Calculated properties

| crystal | symmetry | case | theory | result |
|---|---|---|---|---|
| Pb$_4$Cd$_2$Te$_5$Se | C2/m | (001)-plane biaxial strain: -1% | DFT (r2SCAN) | energy relative to the unstrained structure 1.290 meV per atom; average of the two in-plane principal stresses (tension taken as positive) -0.655 GPa |
| Y$_4$ZnPdAu$_2$Al$_8$ | Cm | +1.5% axial strain in the [001] direction | PET-OMat-S (machine-learned potential) | energy relative to the unstrained structure 1.740 meV per atom; σ (uniaxial, tension positive) 1.924 GPa |
| rhombohedral perovskite lanthanum cobalt oxide | - | (0001)-plane biaxial strain: -1% | DFT (r2SCAN) | energy relative to the unstrained structure 2.770 meV per atom; average of the two in-plane principal stresses (tension taken as positive) -3.783 GPa |
| V$_5$RuGe$_2$ | P-4m2 | -0.8% axial strain in the [100] direction | MACE-MPA-0 (machine-learned potential) | energy relative to the unstrained structure 0.632 meV per atom; σ (uniaxial, tension positive) -1.914 GPa |